Computed values

With HSE06, we obtain for an intact Hf–O bond close to the HfO2/Ge(001) interface (1.8 Å into the amorphous HfO2 from interface 1, the upper (001) face of Ge against HfO2, total charge 0, reaction: among the atoms of Hf-O + HF, a step that breaks O-Hf, O-Hf, O-Hf, O-Hf, Hf-O and O-H and forms O-Hf and O-H) (remark: one path at one site in one model; not checked against measurements) an energy of the initial state relative to the neutral site alone and HF in the gas of -1.38 eV and an energy of the final state relative to the neutral site alone and HF in the gas of -1.98 eV.